[r2SCAN] Σ17 (223)/[1-10] symmetrical tilt grain boundary in fcc rhodium: shortest Rh-Rh distance = 2.56 Å
[RPBE//rev-vdW-DF2] surface reaction MoOCl4(ads) + Zn(ads) → MoOCl3(ads) + ZnCl(ads) on Mo(110) (remark: this method puts whole depositions too far uphill): reaction energy (each species adsorbed separately) = -0.37 eV
[r²SCAN on HSE06 geometries] rutile stannic oxide, oxygen vacancy, charge +1, spin 1/2, about C2v symmetry, nucleus: Sn with 6 O at 2.05 to 2.08 Å, 3.78 Å from the atom with the most spin, mean of 2 alike: net spin on the atom (in its Voronoi cell) = 0.002 electrons
[harmonic transition-state theory on RPBE//rev-vdW-DF2] Mo(PF3)5(a) → Mo(PF3)4(a) + PF3(a) at the Si-terminated MoSi2(112) surface, tetragonal polymorph (remark: the surface itself rearranges): log10 of the backward rate constant in s⁻¹ (300 °C, per site at unit coverages) = 9.5
[r²SCAN+rVV10] amorphous SiO2 surface with an OH density of 4.1 nm⁻², etch step (*O)3Si(OH) + H2O(g) → (*O)2Si(OH)2 + *OH (H2O breaking the Si-O back bond), starting geometry around one Si atom: Si-O bonds of 1.60, 1.63, 1.64 and 1.64 Å, in a cell of 1.45 nm² (remark: not checked against measurements; one patch of a glass that a learned potential made; one site of one small amorphous model; the surface is metastable, as it has a lower form): adsorption energy before reaction (negative if bound) = -0.66 eV, reaction energy (from the separated reactants to the product) = -0.93 eV, reaction energy (from the separated reactants to the product, at the best site found) = -1.20 eV
[HSE06] α-aluminum oxide [R-3c, #167], oxygen self-interstitial adjacent to the oxygen self-interstitial, charge +1, spin 1/2, about C1 symmetry, nucleus: O with 1 O at 1.33 Å and 2 Al at 1.82 to 2.16 Å, 1.33 Å from the atom with the most spin: principal ¹⁷O hyperfine value (smallest in size) = 23.8 MHz, principal ¹⁷O hyperfine value (middle in size) = 27.3 MHz, principal ¹⁷O hyperfine value (largest in size) = -126 MHz, core-polarization part of the isotropic ¹⁷O hyperfine coupling = 39.2 MHz
[r2SCAN] ferroelectric LN, nickel at an interstitial site: Bader charge of the Ni atom (defect charge +4) = 1.51 e, Bader charge of the Ni atom (defect charge +2) = 1.23 e, Bader charge of the Ni atom (defect charge +1) = 0.90 e, Bader charge of the Ni atom (defect charge 0) = 0.44 e
[RPBE//r²SCAN+rVV10] Ge(100)-p(2×2) + 6.3 H/nm², adsorbed on the bare buckled-dimer surface, lateral cell area of 1.28 nm² (remark: r2SCAN+rVV10 missed its lab check on level shifts): shift of the vacuum level from the unmodified surface (against the potential deep in the slab) = -0.07 eV
[r2SCAN] Ti-doped Σ7 (21-30)[0001] symmetric tilt grain boundary of hcp Ru, 1 solute atom per 0.61 nm² (remark: not checked against measurements; the host has moments that may be an artifact): free-surface segregation energy from a substitutional site in bulk Ru (negative if bound) (solute left where the cleavage finds it) = -0.65 eV
[HISS] a-In-Ga-Zn-O (In:Ga:Zn = 1:1:2) containing an H_i defect, N = 162 atoms, sample 3 (remark: a learned potential made the glass; not checked against measurements): transition level below conduction band (+1/-1, between each charge's most stable site, counting only the hydride at -1) = -0.58 eV, transition level below conduction band (+1/-1, between each charge's most stable site) = -0.45 eV
[LAK on r²SCAN geometries] amorphous indium zinc oxide with an atomic In:Zn ratio of 1:1, O atom (bonded to 2 In and 2 Zn at 1.97 to 2.16 Å), melt-quench model no. 3, without defects (remark: such values missed their lab check; a learned potential made the glass): quadrupole coupling C_Q of ¹⁷O = -3.10 MHz
[HSE06 on r²SCAN+rVV10 geometries] wurtzite ZnO with 4.17% Li and 4.17% In on the cation sublattice, no applied stress, one quasirandom Zn44Li2In2O48 supercell, lowest-energy route found for polarity inversion of 48 f.u., path unconstrained: calculated band gap (at the transition state) = 2.41 eV